Task: estimate the DFT-r2SCAN result for Pb4Zr3TiO12 (PZT 75/25) (#6) (remark: has imaginary modes).
Answer: most imaginary phonon frequency -41 cm-1 and highest phonon frequency 805 cm-1

Task: estimate the r²SCAN+U result for Mn2Rh2O7 (#227) (remark: has imaginary modes).
Answer: most imaginary phonon frequency -70 cm-1

Task: estimate the DFT-r2SCAN result for BaGa2GeO6 (#15) (remark: has imaginary modes).
Answer: most imaginary phonon frequency -29 cm-1, highest phonon frequency 917 cm-1 and highest longitudinal phonon frequency at gamma 917 cm-1

Task: estimate the r²SCAN+rVV10 result for SeS (selenium monosulfide) (#5) (remark: has imaginary modes).
Answer: most imaginary phonon frequency -32 cm-1, highest phonon frequency 548 cm-1 and highest longitudinal phonon frequency at gamma 543 cm-1